{"formula": "surface step MoCl₂* + H* → MoCl* + HCl* on the (321) face of molybdenum", "xc": "harmonic transition-state theory on optB88-vdW//rev-vdW-DF2", "remark": "the same calculation in rev-vdW-DF2 missed its lab check on barriers; the barrier may be far too high, as the path may not begin at the reactant's lowest pose; probably too high; only an estimate, as no saddle converged", "log10 of the forward rate constant in s⁻¹ (200 °C, per site at unit coverages)": -14.4, "log10 of the forward rate constant in s⁻¹ (300 °C, per site at unit coverages)": -9.2, "log10 of the forward rate constant in s⁻¹ (400 °C, per site at unit coverages)": -5.5, "log10 of the backward rate constant in s⁻¹ (300 °C, per site at unit coverages)": 11.5}
{"formula": "dissociation of adsorbed CHCHCHCHCH into adsorbed CHCHCHCHC and H on Ru(101̄1)", "xc": "harmonic transition-state theory on rev-vdW-DF2", "remark": "this method missed its lab check on barriers", "log10 of the forward rate constant in s⁻¹ (200 °C)": 11.3, "log10 of the forward rate constant in s⁻¹ (300 °C)": 11.6, "log10 of the forward rate constant in s⁻¹ (400 °C)": 11.9, "log10 of the backward rate constant in s⁻¹ (300 °C, per site at unit coverages)": 5.0}